Pbca HfO2(010) on R-3c NdAlO3(01-12) was studied in r2SCAN+rVV10, where its shortest distance across equals 1.99 Å.
the ZrSiS(001)/CaCN₂(011̄2) interface was studied in r2SCAN+rVV10, where its shortest distance across equals 2.45 Å and its interface dipole equals 1.21 eV.
the Pt(110)/NaErS₂(0001) interface, lattice match 3 was studied in r2SCAN+rVV10, where its shortest distance across equals 2.51 Å and its interface dipole equals 3.69 eV.
Within r2SCAN+rVV10, the Cu(100)/AgTcO₄(001) interface is found to have a shortest distance across of 1.91 Å and an interface dipole of -1.11 eV.
the Al(100)/CuBS₂(110) interface was studied in r2SCAN+rVV10, where its shortest distance across equals 2.23 Å and its interface dipole equals -0.272 eV.
Within r2SCAN+rVV10, the Mo₅Si₃(110)/Cu₂CdSiTe₄(110) interface is found to have a shortest distance across of 2.31 Å and an interface dipole of -0.313 eV.
Within r2SCAN+rVV10, the cubic C(100)/orthorhombic BaTiO₃(100) interface is found to have a shortest distance across of 1.43 Å.
Within r2SCAN+rVV10, the WSi₂(001)/LaCuO₂(011̄2) interface is found to have a shortest distance across of 1.64 Å and an interface dipole of 1.98 eV.
the Mg(101̄0)/FeF₂(110) interface, lattice match 3 was studied in r2SCAN+rVV10, where its shortest distance across equals 1.90 Å and its interface dipole equals -0.548 eV.
the NbGe₂(0001)/Mg₄Nb₂O₉(0001) interface was studied in r2SCAN+rVV10, where its shortest distance across equals 2.19 Å and its interface dipole equals 1.91 eV.
P42/mnm TaO2(101) on P-3c1 Mg4Nb2O9(0001), fit 2 was studied in r2SCAN+rVV10, where its shortest distance across equals 1.96 Å and its interface dipole equals 1.06 eV.
the Rh(110)/CuGaS₂(110) interface was studied in r2SCAN+rVV10, where its shortest distance across equals 2.22 Å and its interface dipole equals -0.284 eV.